Calculated properties

ScPtPd2 (P4/mmm) (at 5 GPa) was studied in PET-OMat-S (machine-learned potential), where its average volume per atom equals 15.6 Å3/atom. Within LDA, MoBr6 (#148) (external pressure of 8 GPa) is found to have an average volume per atom of 21.7 Å3/atom. Within r²SCAN, Ta2ZrSi6 (#21) is found to have an average volume per atom of 15.0 Å3/atom. Within r²SCAN, Sc8Zr2ZnHg (I4/mmm) (+2% uniaxial strain along [110]) is found to have a unit-cell parameter a of 4.648 Å, a unit cell dimension c of 25.84 Å, a volumetric mass density of 4.808 g/cm^3, a mean distance to the closest neighbouring atom of 3.074 Å, a shortest Zn nearest-neighbour distance of 2.958 Å and a longest Zn–X distance (X = first-shell neighbor) of 3.311 Å. anti-CdI2-type Ti2O (-1% [1-100] uniaxial strain) was studied in r2SCAN+D3(BJ)-ATM, where its DOS within ~0.2 eV of E_F equals 0.323 states/eV per atom, its average electron speed at the Fermi level equals 4.231 10⁵ m/s, its ΔE vs. the undeformed cell equals 1.162 meV/atom and its axial stress under uniaxial loading (tensile positive) equals -3.025 GPa. Within SG4, Cd3Be2S4Se (#160) is found to have an average volume per atom of 20.8 Å3/atom. Sr2ZnSe2F2 (#115) was studied in HSE06, where its calculated direct band gap equals 3.095 eV. Within MACE-MPA-0 (machine-learned potential), Sc4Al3GaO12 (#2) is found to have an average volume per atom of 9.8 Å3/atom.